DFT results

Within LAK on r²SCAN geometries, an O atom (bonded to 3 Ga; 3.40 Å from the defect) at interstitial H (charge -1; as H on metal; nearest metals Ga at 1.5 Å, Zn at 2.2 Å, Ga at 2.7 Å, Ga at 3.2 Å and Zn at 3.7 Å) in amorphous GaZnO_x (Ga/Zn = 2/1) (remark: such values missed their lab check; a learned potential made the glass; usually not the lowest form at this charge) is found to have a ¹⁷O NMR quadrupolar coupling parameter C_Q of 3.80 MHz.
Within HSE06 on r²SCAN geometries, an O atom (bonded to 3 Ga; 3.77 Å from the defect) at an O vacancy holding two H (charge +2; as one H on metal and a hydroxyl; the missing O was bonded to 3 Ga; nearest metals Ga at 1.8 Å, Ga at 1.8 Å, Ga at 2.3 Å, Ga at 2.9 Å and Ga at 3.3 Å) in a-Ga₂O₃ (remark: such values missed their lab check; a learned potential made the glass) is found to have a ¹⁷O NMR quadrupolar coupling parameter C_Q of 4.84 MHz.
Within LAK on r²SCAN geometries, an O atom (bonded to 3 In and 1 Zn at 1.95 to 2.23 Å) in amorphous InZnO_x (In/Zn = 5/1) (quenched sample no. 4, free of defects) (remark: such values missed their lab check; a learned potential made the glass) is found to have a ¹⁷O NMR quadrupolar coupling parameter C_Q of 2.59 MHz.
An O atom (bonded to 3 Ga; 3.77 Å from the defect) at an O vacancy holding one H (charge +1; as H on metal; the missing O was bonded to 3 Ga; nearest metals Ga at 1.9 Å, Ga at 2.0 Å, Ga at 2.3 Å, Ga at 3.4 Å and Ga at 3.4 Å) in amorphous GaZnO_x (Ga/Zn = 5/1) was studied in r²SCAN (remark: such values missed their lab check; a learned potential made the glass), where its ¹⁷O NMR quadrupolar coupling parameter C_Q equals 6.09 MHz and its η_Q equals 0.34.
Within r²SCAN, an O atom (bonded to 3 In and 1 Ga; 2.51 Å from the defect) at an O vacancy with one H 2.3 Å away (charge -1; as H on metal; the missing O was bonded to 1 In, 2 Ga and 1 Zn; the metals nearest to the vacant site are Ga at 1.6 Å, In at 1.7 Å, Ga at 2.5 Å, Zn at 2.6 Å and In at 3.7 Å) in amorphous phase of In-Ga-Zn-O with 1:2:1 cation stoichiometry (remark: such values missed their lab check; a learned potential made the glass; metals trap two of the electrons, and in HSE06 such forms are almost never as stable as charge +1) is found to have a ¹⁷O NMR quadrupolar coupling parameter C_Q of 3.19 MHz and a η_Q of 0.30.
An O atom (bonded to 3 Ga; 3.40 Å from the defect) at an O vacancy holding two H (charge +2; as one H on metal and a hydroxyl; the missing O was bonded to 3 Ga; nearest metals Ga at 1.9 Å, Ga at 2.0 Å, Ga at 2.4 Å, In at 3.3 Å and Ga at 3.3 Å) in amorphous InGaO_x (In/Ga = 1/1) was studied in r²SCAN (remark: such values missed their lab check; a learned potential made the glass), where its ¹⁷O NMR quadrupolar coupling parameter C_Q equals 5.97 MHz and its η_Q equals 0.21.
Within LAK on r²SCAN geometries, an O atom (of a hydroxyl; neighbours Zn at 1.97 Å (which has 4 O), Zn at 2.07 Å (4 O), In at 2.27 Å (5 O); H at 0.969 Å; 0.97 Å from the defect) at interstitial H (charge +1; as a hydroxyl; nearest metals Zn at 2.4 Å, Zn at 2.5 Å, Zn at 2.7 Å, In at 2.8 Å and Zn at 3.0 Å) in amorphous InZnO_x (In/Zn = 1/3) (remark: such values missed their lab check; a learned potential made the glass) is found to have a ¹⁷O NMR quadrupolar coupling parameter C_Q of -7.00 MHz and a η_Q of 0.17.
Within LAK on r²SCAN geometries, an O atom (bonded to 1 In and 2 Zn; to 2 In and 2 Zn without the defect; 3.22 Å from the defect) at interstitial H (charge -1; as a hydroxyl; nearest metals Zn at 2.4 Å, Zn at 2.5 Å, In at 2.7 Å, In at 2.8 Å and In at 3.0 Å) in amorphous InZnO_x (In/Zn = 2/1) (remark: such values missed their lab check; a learned potential made the glass; metals trap two of the electrons, and in HSE06 such forms are almost never as stable as charge +1; includes a lasting rearrangement of the glass; the sign means little, as η is near 1) is found to have a ¹⁷O NMR quadrupolar coupling parameter C_Q of 1.58 MHz.
An O atom (neighbours Ga at 1.82 Å (which has 5 O), Ga at 1.85 Å (4 O), In at 2.09 Å (6 O); 3.66 Å from the defect) at interstitial H (charge -1; as H on metal; nearest metals Ga at 1.5 Å, Ga at 1.9 Å, Ga at 2.8 Å, In at 3.0 Å and Ga at 3.1 Å) in amorphous In-Ga oxide (In:Ga = 1:2) was studied in r²SCAN (remark: such values missed their lab check; a learned potential made the glass; usually not the lowest form at this charge), where its ¹⁷O NMR quadrupolar coupling parameter C_Q equals 4.76 MHz and its η_Q equals 0.38.
Within LAK on r²SCAN geometries, an O atom (bonded to 1 In, 1 Ga and 1 Zn; 2.91 Å from the defect) at an O vacancy holding one H (charge -1; as H on metal; the missing O was bonded to 1 In, 1 Ga and 1 Zn; nearest metals Zn at 1.7 Å, In at 2.0 Å, Ga at 2.6 Å, Ga at 3.4 Å and Ga at 3.6 Å) in amorphous InGaZnO₄ quenched at 3 K/ps (remark: such values missed their lab check; a learned potential made the glass; metals trap two of the electrons, and in HSE06 such forms are almost never as stable as charge +1) is found to have a ¹⁷O NMR quadrupolar coupling parameter C_Q of 4.82 MHz.
An O atom (bonded to 3 In and 1 Zn; 3.46 Å from the defect) at an O vacancy (charge 0; the missing O was bonded to 2 In, 1 Ga and 1 Zn; nearest metals Ga at 1.5 Å, In at 2.1 Å, In at 2.6 Å, Zn at 2.9 Å and Zn at 3.0 Å) in amorphous phase of In-Ga-Zn-O with 3:2:1 cation stoichiometry was studied in HSE06 on r²SCAN geometries (remark: such values missed their lab check; a learned potential made the glass), where its ¹⁷O NMR quadrupolar coupling parameter C_Q equals 2.35 MHz.
Within r²SCAN, an O atom (bonded to 1 In and 2 Ga; 1.87 Å from the defect) at interstitial H (charge -1; as a hydroxyl; nearest metals Ga at 2.3 Å, Ga at 2.6 Å, In at 2.7 Å, Ga at 2.8 Å and Ga at 3.1 Å) in amorphous InGaO_x (In/Ga = 1/5) (remark: such values missed their lab check; a learned potential made the glass; metals trap two of the electrons, and in HSE06 such forms are almost never as stable as charge +1) is found to have a ¹⁷O NMR quadrupolar coupling parameter C_Q of 3.66 MHz and a η_Q of 0.74.